First-principles data

* Sn4Se3S5 [R3m]: DFT-r2SCAN bulk modulus 42 GPa
* MgIn2S4 [Pnma]: DD-r2SCANH with spin-orbit coupling Eg^dir − Eg (DD-r2SCANH) 0.00 eV
* SiO2 [Ibam]: DFT-r2SCAN net magnetization 0.0 μ_B/atom
* wurtzite BeO [P6_3mc]: DFT-r2SCAN formation energy from the elements -3.0 eV per atom; vs expt.: formation enthalpy -609.6 kJ/mol (wurtzite, 298 K)
* Cl3 K1 Sn1 [Pnma], (121) face: r2SCAN+rVV10 surface energy σ 0.2 J m⁻²
* Al1 Au1 Sr1 [P-6m2], (10-11) face: DFT-r2SCAN surface energy σ 0.7 J m⁻²
* Al4 As2 Si1 Te1 [I-4], (110) face: DFT-r2SCAN ΔE_ads of undissociated NH3 at the r²SCAN level -1.61 eV
* Nb3Au2 [I4/mmm], no spin: DFT-r2SCAN formation energy from the elements -0.2 eV per atom
* LiAl2AsS2 [Cmc21]: DFT-HSE06 calculated direct band gap 2.78 eV
* SrLa23V7O44(CO4) [Pm]: DFT-HSE06 atomic volume 16 Å3/atom
* Ir1 P1 Rh1 [P4/nmm], (100) face: DFT-r2SCAN E_vac − EF 4.9 eV
* Au2 Cu1 Ti3 [Pmma]: DFT-r2SCAN (remark: the magnetic order is undecided) maximum local magnetic moment 0.95 Bohr magnetons, saturation magnetic polarisation Js 0.00 T, abs((N_↑ − N_↓)/(N_↑ + N_↓)) at EF 0.00 %, energy of the lowest non-ferromagnetic order relative to the ferromagnetic state -2 meV per magnetic atom
* Cs2 Se2 Te1 [Cmc2_1]: r2SCAN+rVV10 G 10 GPa, Young's modulus E 24 GPa
* Ag1 Al1 Be1 Mg1 Te4 [I-4]: r2SCAN+rVV10 G 20 GPa, Young's modulus E 52 GPa
* AuAs [P42/mmc]: DFT-r2SCAN calculated E_gap 0.0 eV
* In1 O4 V1 [I4_1/amd]: DD-r2SCANH with spin-orbit coupling calculated E_gap 5.0 eV
* Ba4 F2 Nb10 O17 Sc2 [I4/mmm]: DFT-r2SCAN G 86 GPa, Young's modulus E 219 GPa
* Ba1 S4 Y2 [Pnma], (101) face: r2SCAN+rVV10 surface energy σ 0.9 J m⁻²
* K1 O7 Si2 Ta1 [P4/mbm], substitutional boron on the silicon site: the study of a defect (r2SCAN, against HSE06's band edges, with one trapped carrier's self-interaction removed) dopant formation energy ΔEf at EF = E_VBM + Eg/2 0.46 eV
* O10 Rb1 V4 [P-1]: PBE0 formation energy from the elements -2.5 eV per atom
* Ni1 O8 Os1 Sr4 [Cmmm], (010) face: DFT-r2SCAN E_vac − EF 2.8 eV
* Cu1 O2 [Pnnm]: r2SCAN+U+rVV10 formation energy from the elements -0.4 eV per atom
* 2H delafossite CuInO2, (20-21) face: DFT-r2SCAN (remark: may be polar) surface energy σ 1.1 J m⁻²
* Co20TaSe42 [R-3], scheme: MBD-FI, parts: layers: HSE06+TS (on r2SCAN+rVV10's structures) HSE06 exfoliation energy E_exf with TS dispersion correction 41.4 meV Å⁻²
* Nb6 Se13 Ti1 [P2_1/m]: r2SCAN+rVV10 (remark: the magnetic order is undecided) maximum local magnetic moment 0.34 Bohr magnetons, saturation magnetic polarisation Js 0.00 T, abs((N_↑ − N_↓)/(N_↑ + N_↓)) at EF 4 %, energy of the lowest non-ferromagnetic order relative to the ferromagnetic state -6 meV per magnetic atom
* Fe1 P1 Ta1 [Pnma]: r2SCAN+rVV10 G 163 GPa, Young's modulus E 412 GPa
* Nd2CdTe4 [Fd-3m]: the study of doping limits (r2SCAN, against HSE06's band edges) EF − EV at the p-type doping limit 0.26 eV, depth of the n-type pinning level below the bottom of the conduction band -1.01 eV
* Hf2 Se3 [Fddd]: r2SCAN+rVV10 net magnetization 0.0 μ_B/atom
* Cs1 Pd4 Se1 Te1 [Amm2]: RPBE (remark: on (001)) PZC (RPBE) -2.33 V, electrochemical double layer capacitance per unit area at the RPBE level 11.2 μF/cm²
* I9 K1 Rb2 Rh2 [P-3m1]: vdW-DF-cx formation energy from the elements -0.8 eV per atom
* Zn3Ga4Ge6N14 [P3]: DFT-r2SCAN formation energy from the elements -0.4 eV per atom
* Ba1 Ca1 I1 N1 [R3m]: DFT-r2SCAN bulk modulus 45 GPa